{"formula": "Cu3VSSe3", "sg": "R3m", "xc": "r²SCAN", "volume per atom [Å3/atom]": 21.1}